{"formula": "wurtz-stannite Ag2CdSnS4", "case": "Nb_Sn, on 1 of 4 sublattice sites", "xc": "GGA-PBEsol", "M_tot per cell [Bohr magnetons]": 0.926, "maximum site-projected spin moment [Bohr magnetons]": 0.420}
{"formula": "normal spinel magnesium aluminium oxide", "case": "Mo_Al, on 1 of 16 sublattice sites", "xc": "TASK", "M_tot per cell [Bohr magnetons]": 3.014}
{"formula": "wurtz-stannite Cu2MnSiSe4", "case": "Bi_Si, on 1 of 4 sublattice sites", "xc": "DFT-LDA", "M_tot per cell [Bohr magnetons]": 19, "maximum site-projected spin moment [Bohr magnetons]": 4.300}
{"formula": "Ca3AsP2", "sg": "P-62m, no. 189", "case": "Ga_As, on 1 of 6 sublattice sites", "xc": "GGA-PBEsol", "remark": "doubtful: the moment doesn't fit the electron count, so bands are partly filled on this k-mesh", "M_tot per cell [Bohr magnetons]": 1.75, "maximum site-projected spin moment [Bohr magnetons]": 0.256}
{"formula": "LiLa2FeO6", "sg": "R-3", "case": "Ru substituting for Li, 1 in 4", "xc": "r2SCAN+rVV10", "remark": "not the ground state", "M_tot per cell [Bohr magnetons]": 17, "maximum site-projected spin moment [Bohr magnetons]": 3.184}
{"formula": "Mg6CoSn2", "sg": "P-62m, no. 189", "case": "Sn_Mg^0 (13-fold site), 27-atom supercell", "xc": "r2SCAN meta-GGA", "remark": "doubtful", "M_tot per cell [Bohr magnetons]": 2.358}
{"formula": "KRhO2", "sg": "R-3m", "case": "N substituting for O, 12.5% N", "xc": "r2SCAN meta-GGA", "M_tot per cell [Bohr magnetons]": 1, "maximum site-projected spin moment [Bohr magnetons]": 0.304}
{"formula": "NiS6F2", "sg": "C2/m, no. 12", "case": "Co_Ni, on 1 of 4 sublattice sites", "xc": "r2SCAN+rVV10", "remark": "not the ground state", "M_tot per cell [Bohr magnetons]": 9, "maximum site-projected spin moment [Bohr magnetons]": 2.648}